{"compound": "monoclinic intermetallic Ta2VCo2Cu", "space_group": "C2/m", "method": "DFT-HSE06", "electronic density of states near the Fermi level (within about 0.2 eV) [states/eV per atom]": 0.637, "Hill shear modulus [GPa]": 101.8, "Hill Young's modulus E_H [GPa]": 267.3, "polycrystalline Poisson's ratio ν (Hill average)": 0.312, "speed of sound (longitudinal, polycrystalline) [km/s]": 5.467, "polycrystalline shear wave velocity [km/s]": 2.856}
{"compound": "tetragonal intermetallic RhPdZnAl", "space_group": "P4mm", "system": "under uniaxial strain of -1.5% in the [110] direction", "method": "SOGGA", "electronic density of states near the Fermi level (within about 0.2 eV) [states/eV per atom]": 0.340, "average band velocity magnitude at E_F [10⁵ m/s]": 5.587, "strain energy [meV per atom]": 2.327, "uniaxial normal stress (compression negative) [GPa]": -3.034}
{"compound": "monoclinic TiMoSiGe3", "space_group": "C2", "system": "-1.5% (010) biaxial strain", "method": "DFT-r2SCAN", "electronic density of states near the Fermi level (within about 0.2 eV) [states/eV per atom]": 0.325, "average in-plane stress (tensile positive) [GPa]": -5.663}
{"compound": "trigonal intermetallic NiAuIn2", "space_group": "P-3m1", "method": "DFT-HSE06", "electronic density of states near the Fermi level (within about 0.2 eV) [states/eV per atom]": 0.340, "average band velocity magnitude at E_F [10⁵ m/s]": 10.46, "Hill shear modulus [GPa]": 24.02, "Hill Young's modulus E_H [GPa]": 66.33, "second-order elastic constant C11 [GPa]": 112.6, "second-order elastic constant C12 [GPa]": 85.82}